Computed values

cubic copper [No. 225], pair of nitrogen and oxygen interstitials, 108-site supercell | PBEsol on rescaled r2SCAN geometries (remark: not checked against measurements; may not be converged with the k-mesh; only an order of magnitude, with no vibrational entropy) | equilibrium log₁₀[c_pair/(c1 c2)] in dilute solution at 100 °C (c1 and c2 for unpaired atoms, all concentrations per host atom) 2.0 | equilibrium log₁₀[c_pair/(c1 c2)] in dilute solution at 400 °C (c1 and c2 for unpaired atoms, all concentrations per host atom) 1.8